First-principles data

HSE06 run on hexagonal La₂O₃, vacancy–Y complex (V(O)–Y(La)), charge +1, spin 1/2, on the O site with 6 La at a mean 2.73 Å, about Cs symmetry, nucleus: La with 7 O at 2.35 to 2.78 Å, 6.14 Å from the atom with the most spin, mean of 2 alike (remark: the isotropic part lacks core polarization) finished: isotropic ¹³⁹La hyperfine coupling a = 12.0 MHz, axial ¹³⁹La hyperfine coupling b (A∥ = a + 2b) = 0.20 MHz
r2SCAN on HSE06 geometries run on ordered Hf₀.₅Zr₀.₅O₂ (space group Pc), Ti–La complex (Ti(Hf)–La(Hf)), polar orthorhombic phase, Hf and Zr in alternate (001) planes, charge 0, spin 1/2, about C1 symmetry, nucleus: La with 8 O at 2.21 to 3.00 Å, part of the defect, 4.7 Å from the atom with the most spin (remark: hardly checked against measurements for such a metal; a lower, rearranged state exists; the isotropic part lacks core polarization) finished: isotropic ¹³⁹La hyperfine coupling a = 29.2 MHz, axial ¹³⁹La hyperfine coupling b (A∥ = a + 2b) = 12.3 MHz